Simulation summary

Q: What does PBEsol give for the (11-20) surface of TiNbCAs (P-6m2) (4.9 Å film)?
A: The work function is 4.2 eV.

Q: What does HSE12 give for the tetragonal Nb$_{8}$Sn (110) surface (I4/mmm) (13.9 Å film)?
A: The work function is 4.5 eV.

Task: estimate the PBEsol result for the (110) surface of Au3InSb2 (I4/mmm) (8.4 Å film).
Answer: work function 4.4 eV

Q: What does v2-sregTM give for the trigonal PdPtGe (11-20) surface (P3m1) (8.1 Å film)?
A: The work function is 4.8 eV.

Q: What does r2SCAN give for the (11-20) surface of CaYPt4Sn2 (P-6m2) (4.5 Å film)?
A: The work function is 3.7 eV.

Q: What does optPBE-vdW give for the (001) surface of V4SbSe8 (F-43m) (15.3 Å film)?
A: The work function is 5.1 eV.

Q: What does HSE06 give for a (001) film of NbRh (about 11 Å thick)?
A: The work function is 4.3 eV.

Task: estimate the r2SCAN result for a thin (010)-oriented layer of TaWMo$_{2}$ (about 9 Å thick (on the ordered crystal's own axes)).
Answer: work function 4.7 eV

Q: What does PBEsol give for the monoclinic Pd$_{5}$Ge (110) surface (C2/m) (13.3 Å film)?
A: The work function is 5.1 eV.

Task: estimate the r2SCAN result for the (001) surface of Sb5Se8 (F-43m) (11.7 Å film).
Answer: work function 4.8 eV

Task: estimate the HSE06 result for the tetragonal Mo$_{3}$Ge$_{2}$Si$_{4}$ (101) surface (I4/mmm) (9.6 Å film).
Answer: work function 4.7 eV

Q: What does rVV10 give for an ultrathin sheet of monoclinic PdCo$_{2}$Ta$_{4}$Se$_{12}$ (C2/m) (2 layers)?
A: The work function is 5.3 eV.